Simulation summary

HfPtAu2 (P4/mmm) was studied in SevenNet-0 (machine-learned potential), where its isotropic shear modulus μ (Hill approximation) equals 30.34 GPa, its VRH Young's modulus equals 86.41 GPa, its c11 equals 250.7 GPa, its c12 equals 202.6 GPa, its c13 equals 154.3 GPa and its c33 equals 209.6 GPa.

Within MACE-MPA-0 (machine-learned potential), CaPbTi2O6 (Pmm2) is found to have an isotropic shear modulus μ (Hill approximation) of 41.96 GPa, a VRH Young's modulus of 106.7 GPa, a VRH Poisson's ratio of 0.272, a polycrystalline longitudinal sound velocity of 5.034 km/s, a polycrystalline shear wave velocity of 2.818 km/s and a Debye temperature from elastic wave velocities of 389.4 K.

triclinic InScCs2I4Br2 (No. 2) was studied in PBEsol, where its isotropic shear modulus μ (Hill approximation) equals 4.97 GPa, its VRH Young's modulus equals 13.43 GPa, its VRH Poisson's ratio equals 0.352, its polycrystalline longitudinal sound velocity equals 2.227 km/s and its polycrystalline shear wave velocity equals 1.063 km/s.

tetragonal PtSeO4 (No. 82) was studied in PBEsol, where its isotropic shear modulus μ (Hill approximation) equals 32.19 GPa, its VRH Young's modulus equals 79.67 GPa, its c11 equals 188.0 GPa, its c12 equals -22.40 GPa, its c13 equals 31.38 GPa and its c33 equals 49.69 GPa.